## amorphous MgSiO3, reaction Si-O + H2O → Si-OH + H-O of one molecule with one Si-O bond, at one 1.61 Å bond picked as typical, with the attacked Si bonded to 4 O, and the leaving O to 1 Si and 3 Mg at angles of 82°, 99° and 113° to the bond, at the transition state
r2SCAN+rVV10 results
remark: a learned potential made the glass; other bonds change too; the attacked bond doesn't fully break
net Bader charge of the silicon atom under attack: 3.22 e
net atomic charge of the leaving O from Bader analysis: -1.54 e
Bader charge of the oxygen from the molecule: -1.33 e
Bader charge on the transferred H atom: 0.64 e

## methylated silica glass (SiCOH) with three Si atoms per methyl group (simulation cell Si30C10O55H30), reaction Si-CH3 + H2O → Si-OH + CH4 of one molecule with one Si-CH3 bond, product configuration for scission of one 1.83 Å bond selected as typical, originally with 3 O and 1 C on the attacked Si and 3 H and 1 Si on the outgoing C, whose other bonds lay at 110°, 111° and 111° to it
r2SCAN+rVV10 results
remark: the glass is a bond-switching model
net Bader charge of the silicon atom under attack: 3.26 e
Bader charge of the oxygen from the molecule: -1.46 e

## hydrogenated amorphous silicon carbon nitride (SiCN:H) with 21 at.% H (model composition Si46N32C26H28), reaction Si-C + NH3 → Si-NH2 + H-C of one molecule with one Si-C bond, at one 1.92 Å bond picked for a low transition state, with the attacked Si bonded to 1 H, 1 N and 2 C, and the leaving C to 1 H and 3 Si at angles of 97°, 112° and 133° to the bond, before the molecule comes
r2SCAN+rVV10 results
remark: the glass is a bond-switching model
net Bader charge of the silicon atom under attack: 2.80 e
net atomic charge of the leaving C from Bader analysis: -2.11 e

## silicon-rich hydrogenated amorphous silicon nitride (SiN:H) with 13% H (modelled as Si52N56H16), reaction Si-Si + HF → Si-F + H-Si of one molecule with one Si-Si bond, at one 2.34 Å bond picked as typical, with the attacked Si bonded to 3 N and 1 Si, and the leaving Si to 3 N and 1 Si at angles of 94°, 101° and 129° to the bond, before the molecule comes
r2SCAN+rVV10 results
remark: the glass is a bond-switching model
net Bader charge of the silicon atom under attack: 2.44 e
net atomic charge of the leaving Si from Bader analysis: 2.29 e

## fluorinated silica glass (SiOF) at 7 at.% F (simulated as Si36F8O68), reaction Si-O + HCl → Si-Cl + H-O of one molecule with one Si-O bond, in the transition state, for a 1.6 Å bond chosen as representative, where the Si under attack is bound to 3 O and 1 F and the departing O to 2 Si at 136° to the bond
r2SCAN+rVV10 results
remark: the glass is a bond-switching model; the highest of 2 saddles
net Bader charge of the silicon atom under attack: 3.24 e
net atomic charge of the leaving O from Bader analysis: -1.54 e
Bader charge of the chlorine from the molecule: -0.70 e
Bader charge on the transferred H atom: 0.64 e

## a-Si4O5N2, reaction Si-N + H2O → Si-OH + H-N of one molecule with one Si-N bond, at one 1.76 Å bond picked as typical, with the attacked Si bonded to 3 O and 1 N, and the leaving N to 3 Si at angles of 111° and 119° to the bond, with the molecule beside it, before it reacts
r2SCAN+rVV10 results
remark: a learned potential made the glass
net Bader charge of the silicon atom under attack: 3.22 e
net atomic charge of the leaving N from Bader analysis: -2.31 e
Bader charge of the oxygen from the molecule: -1.23 e
Bader charge on the transferred H atom: 0.62 e

## a-Si2N2O, reaction Si-N + HBr → Si-Br + H-N of one molecule with one Si-N bond, at one 1.72 Å bond picked for a low transition state, with the attacked Si bonded to 1 O and 3 N, and the leaving N to 3 Si at angles of 87° and 122° to the bond, before the molecule comes
r2SCAN+rVV10 results
remark: a learned potential made the glass
net Bader charge of the silicon atom under attack: 3.13 e
net atomic charge of the leaving N from Bader analysis: -2.29 e

## hydrogenated amorphous silicon carbide (SiC:H) with 42% H (modelled as Si40C44H60), reaction Si-Si + H2 → Si-H + H-Si of one molecule with one Si-Si bond, at one 2.4 Å bond picked as typical, with the attacked Si bonded to 3 C and 1 Si, and the leaving Si to 1 H, 1 C and 2 Si at angles of 106°, 107° and 115° to the bond, in the product
r2SCAN+rVV10 results
remark: the glass is a bond-switching model
net Bader charge of the silicon atom under attack: 2.74 e
net atomic charge of the leaving Si from Bader analysis: 1.96 e
Bader charge on the attacking H atom of the molecule: -0.70 e
Bader charge on the transferred H atom: -0.65 e

## Si44N62H26 supercell representing amorphous SiN:H with 20 at% H, reaction Si-N + H2O → Si-OH + H-N of one molecule with one Si-N bond, at one 1.79 Å bond picked for a low transition state and for a low product, with the attacked Si bonded to 1 H and 3 N, and the leaving N to 1 H and 2 Si at angles of 109° and 136° to the bond, before the molecule comes
r2SCAN+rVV10 results
remark: the glass is a bond-switching model
net Bader charge of the silicon atom under attack: 3.00 e
net atomic charge of the leaving N from Bader analysis: -1.95 e

## hydrogenated amorphous silicon carbon nitride (SiCN:H) with 39 at.% H (model composition Si36N22C28H54), reaction Si-H + NH3 → Si-NH2 + H2 of one molecule with one Si-H bond, at one 1.49 Å bond picked as typical, with the attacked Si bonded to 1 H and 3 C, and the leaving H to 1 Si, in the product
r2SCAN+rVV10 results
remark: the glass is a bond-switching model
net Bader charge of the silicon atom under attack: 2.87 e
Bader charge of the nitrogen from the molecule: -1.59 e

## p-OSG (SiCOH) with 2 CH3 per 3 Si (cell composition Si27C18O45H54), reaction Si-O + HBr → Si-Br + H-O of one molecule with one Si-O bond, at one 1.63 Å bond picked for a low product, with the attacked Si bonded to 3 O and 1 C, and the leaving O to 2 Si at an angle of 151° to the bond, at the transition state
r2SCAN+rVV10 results
remark: the glass is a bond-switching model
net Bader charge of the silicon atom under attack: 2.99 e
net atomic charge of the leaving O from Bader analysis: -1.51 e
Bader charge of the bromine from the molecule: -0.68 e
Bader charge on the transferred H atom: 0.64 e

## amorphous SiO2 with one OH group to six Si (modelled as Si36O75H6), reaction Si-O + HCl → Si-Cl + H-O of one molecule with one Si-O bond, at one 1.59 Å bond picked as typical, with the attacked Si bonded to 4 O, and the leaving O to 2 Si at an angle of 172° to the bond, at the transition state
r2SCAN+rVV10 results
remark: the glass is a bond-switching model; the attacked bond doesn't fully break
net Bader charge of the silicon atom under attack: 3.22 e
net atomic charge of the leaving O from Bader analysis: -1.52 e
Bader charge of the chlorine from the molecule: -0.73 e
Bader charge on the transferred H atom: 0.68 e

## a-SiOCN containing 11 at.% H (Si40O40N18C10H14 cell), reaction Si-N + HF → Si-F + H-N of one molecule with one Si-N bond, at one 1.72 Å bond picked as typical, with the attacked Si bonded to 2 O and 2 N, and the leaving N to 3 Si at angles of 118° and 118° to the bond, with the molecule beside it, before it reacts
r2SCAN+rVV10 results
remark: the glass is a bond-switching model
net Bader charge of the silicon atom under attack: 3.19 e
net atomic charge of the leaving N from Bader analysis: -2.33 e
Bader charge of the fluorine from the molecule: -0.80 e
Bader charge on the transferred H atom: 0.70 e

## SiO2 glass of ordinary density modelled by the bond-switching method, reaction Si-O + NH3 → Si-NH2 + H-O of one molecule with one Si-O bond, at one typical 1.61 Å bond of the attacked SiO4 unit, leaving O shared by 2 Si with a bond angle of 146°, molecule adjacent prior to reaction
r2SCAN+rVV10 results
remark: the glass is a bond-switching model; other bonds change too
net Bader charge of the silicon atom under attack: 3.27 e
net atomic charge of the leaving O from Bader analysis: -1.64 e
Bader charge of the nitrogen from the molecule: -1.35 e
Bader charge on the transferred H atom: 0.45 e

## organosilicate glass (SiCOH) with one methyl group to each Si (modelled as Si22C22O33H66), reaction Si-O + HCl → Si-Cl + H-O of one molecule with one Si-O bond, at one 1.64 Å bond picked for a low transition state, with the attacked Si bonded to O at 1.62, O at 1.64, O at 1.65 and C at 1.84 Å, and the leaving O to 2 Si at an angle of 127° to the bond, before the molecule comes
r2SCAN+rVV10 results
remark: the glass is a bond-switching model
net Bader charge of the silicon atom under attack: 3.14 e
net atomic charge of the leaving O from Bader analysis: -1.64 e

## amorphous SiBCN with 8% H (modelled as Si28B24N54C8H10), reaction Si-N + H2 → Si-H + H-N of one molecule with one Si-N bond, at one 1.97 Å bond picked for a low transition state, with the attacked Si bonded to 4 N, and the leaving N to 1 B and 3 Si at angles of 82°, 106° and 126° to the bond, before the molecule comes
r2SCAN+rVV10 results
remark: the glass is a bond-switching model
net Bader charge of the silicon atom under attack: 3.05 e
net atomic charge of the leaving N from Bader analysis: -2.27 e